β-Si3N4(0001) with 6.0 × 10¹⁴ cm⁻² OH and 6.0 × 10¹⁴ cm⁻² NH, reaction O-H* + Hf(MeCp)2Me(OMe) → O-Hf(MeCp)2(OMe)* + CH4 (Hf(MeCp)2Me(OMe) = methoxo(methyl)bis(methylcyclopentadienyl)hafnium), surface cell area 1.50 nm², p = 10 Pa; transition-state theory on HSE06-D3(BJ)//r2SCAN+rVV10 (remark: not checked against measurements; the slab has a lower form; with estimated vibrations); −k_B d ln k_des/d(1/T) of the gaseous product at 250 °C 0.15 eV; decadic logarithm of the rate constant for release of the gaseous product from the surface in s⁻¹ at 250 °C 11.1
amorphous HfO2 with 6.7 OH per nm², reaction O-H* + AlMe3 → O-AlMe2* + CH4 (AlMe3 = trimethylaluminium), 1.19 nm² cell, gas at 10 Pa; transition-state theory on optB88-vdW//r2SCAN+rVV10 (remark: not checked against measurements; one patch of a glass that a learned potential made); −k_B d ln k_des/d(1/T) of the gaseous product at 250 °C 0.15 eV; decadic logarithm of the rate constant for release of the gaseous product from the surface in s⁻¹ at 250 °C 11.3
amorphous SiO2 with 4.1 OH per nm², reaction O-H* + Hf(MeCp)2Me2 → O-Hf(MeCp)2Me* + CH4 (Hf(MeCp)2Me2 = dimethylbis(methylcyclopentadienyl)hafnium) at a full inhibitor layer of acetic acid (bound by AcOH + OH* → C2H3O2* + H2O; 3.4 per nm²), less one molecule per cell,, 1.45 nm² cell, gas at 10 Pa; transition-state theory on rev-vdW-DF2//r2SCAN+rVV10 (remark: not checked against measurements; one patch of a glass that a learned potential made; the separated products may be too high; the slab has a lower form; with estimated vibrations); −k_B d ln k_des/d(1/T) of the gaseous product at 250 °C 0.10 eV; decadic logarithm of the rate constant for release of the gaseous product from the surface in s⁻¹ at 250 °C 12.0
hydroxylated monoclinic ZrO2(-111), with 4.5 bridging OH per nm², reaction C3H9OSi* + H2 → C3H10OSi + H* at a full inhibitor layer of (dimethylamino)trimethylsilane (bound by SiMe3(NMe2) + H* → SiC3H9* + C2H7N; 3.0 per nm²), 1.33 nm² cell, gas at 10 Pa; transition-state theory on r2SCAN+rVV10 (remark: this method missed its lab check on layers' densities and losses); −k_B d ln k_des/d(1/T) of the gaseous product at 250 °C 1.00 eV; log10 A (s⁻¹) for desorption of the gaseous product at 250 °C 18.0; decadic logarithm of the rate constant for release of the gaseous product from the surface in s⁻¹ at 250 °C 8.4
bare W(110), reaction [C2H5O]* + MoCl5 → Cl* + [C2H5O]MoCl4 at a full inhibitor layer of ethanol (bound by EtOH → C2H5O* + ½ H2; 6.7 per nm²), 1.48 nm² cell, gas at 10 Pa; transition-state theory on rev-vdW-DF2//r2SCAN+rVV10 (remark: not checked against measurements; each molecule is taken to wait as the bound ion; other bonds change too; the separated products may be too high; with estimated vibrations); −k_B d ln k_des/d(1/T) of the gaseous product at 400 °C 1.02 eV; decadic logarithm of the rate constant for release of the gaseous product from the surface in s⁻¹ at 400 °C 12.6
amorphous Al2O3 surface with an OH density of 7.2 nm⁻², reaction Ru(chd)(CO)3 → Ru(chd)(CO)2* + CO (Ru(chd)(CO)3 = tricarbonyl(1,3-cyclohexadiene)ruthenium), surface cell area 1.11 nm², p = 10 Pa; transition-state theory on HSE06-D3(BJ)//r2SCAN+rVV10 (remark: not checked against measurements; one patch of a glass that a learned potential made; other bonds change too; the slab has a lower form); −k_B d ln k_des/d(1/T) of the gaseous product at 250 °C 0.18 eV; decadic logarithm of the rate constant for release of the gaseous product from the surface in s⁻¹ at 250 °C 12.5
H/Si0.5Ge0.5(100)-(2×1) (two H per dimer, one on each atom), reaction Mo(CO)6 → Mo(CO)5* + CO, surface cell area 1.22 nm², p = 10 Pa; transition-state theory on optB88-vdW//r2SCAN+rVV10 (remark: not checked against measurements; one random arrangement of the alloy); −k_B d ln k_des/d(1/T) of the gaseous product at 250 °C 0.16 eV; decadic logarithm of the rate constant for release of the gaseous product from the surface in s⁻¹ at 250 °C 12.3
amorphous TiO2 surface with an OH density of 4.1 nm⁻², reaction C6H6N* + H2O → aniline + OH* at a full inhibitor layer of aniline (bound by aniline + OH* → C6H6N* + H2O; 2.7 per nm²), surface cell area 1.46 nm², p = 10 Pa; transition-state theory on HSE06-D3(BJ)//r2SCAN+rVV10 (remark: r2SCAN+rVV10 missed its lab check on layers' densities and losses; one patch of a glass that a learned potential made); −k_B d ln k_des/d(1/T) of the gaseous product at 250 °C 0.84 eV; decadic logarithm of the rate constant for release of the gaseous product from the surface in s⁻¹ at 250 °C 10.0